Calculated properties

According to r²SCAN, Ga at the Cu Σ3 (111)[1-10] symmetric tilt GB (fcc) (most stable site, one solute atom per 0.66 nm²) has a solute-to-nearest-Cu distance for the Ga solute of 2.54 Å, a QTAIM charge of the Ga solute of 0.27 e and an atomic volume of the Ga solute (Voronoi) of 11.7 Å³.